{"formula": "Pt3CuMo4", "sg": "Amm2, #38", "xc": "vdW-DF-cx", "density of states within about 0.2 eV of the Fermi energy [states/eV per atom]": 0.676}
{"formula": "MoTaSi", "sg": "P-62m, #189", "xc": "PET-OMAD-S (machine-learned potential)", "enthalpy of formation [eV atom⁻¹]": -0.59}
{"formula": "Eu2SeTe", "sg": "Pmmn", "xc": "hybrid DFT (HSE06)", "magnetic moment per atom [Bohr magnetons per atom]": 3.50}
{"formula": "InAgMg2Te4", "sg": "I-42m, #121", "xc": "DFT (r2SCAN)", "mean atomic volume [Å³ per atom]": 34.0}
{"formula": "Rb2LiIrI6", "sg": "P-3m1", "case": "at 4 GPa", "xc": "OFR2", "mean atomic volume [Å³ per atom]": 30.6}
{"formula": "ScAuAg", "sg": "I4mm", "case": "-1% uniaxial strain along [110]", "xc": "hybrid DFT (HSE06)", "mean atomic volume [Å³ per atom]": 18.4}
{"formula": "NiZnY2B2N2", "sg": "P-4m2, #115", "xc": "DFT (r2SCAN)", "ρ [g/cc]": 6.182, "mean distance to the closest neighbouring atom [Å]": 1.864, "length of lattice vector a [Å]": 3.492, "unit-cell parameter c [Å]": 7.745, "average distance from the Zn site to its 4 nearest neighbors [Å]": 2.207}
{"formula": "Sn2Pd2Sr", "sg": "I4/mmm, #139", "xc": "PET-OMAD-S (machine-learned potential)", "enthalpy of formation [eV atom⁻¹]": -0.70}
{"formula": "Ba2EuCaMg2", "sg": "I4/mmm", "xc": "DFT (r2SCAN)", "remark": "not the ground state", "mean atomic volume [Å³ per atom]": 42.9}
{"formula": "SrAgCO3F", "sg": "P-6m2, #187", "xc": "SevenNet-l3i5 (machine-learned potential)", "remark": "without LO-TO splitting", "highest-frequency Γ mode without LO–TO splitting [cm-1]": 1350}
{"formula": "Mg2Ba2P2O", "sg": "I4/mmm, #139", "xc": "DFT (r2SCAN)", "mean atomic volume [Å³ per atom]": 22.5}
{"formula": "B2NP", "sg": "P-4m2", "xc": "HSE03", "computed band gap Eg [eV]": 1.15}